Simulation summary

Task: estimate the rev-vdW-DF2 result for WReSe2Te2 (P3m1).
Answer: density of states N(E) averaged over approximately EF ± 0.2 eV 0.597 states/eV per atom